Calculated properties

Co2NiSi6 (P-3m1, #164), Fe incorporated on the Co sublattice, 25% Fe doping
functional: rSCAN
density of states within about 0.4 eV of the Fermi level: 0.292 states/eV per atom

As2Sb2S3Te3 (C2/m), (010) surface, 6.0 Å film
functional: r2SCAN
remark: doubtful: it includes the strain energy of another functional's geometry
surface energy: 0.29 J/m2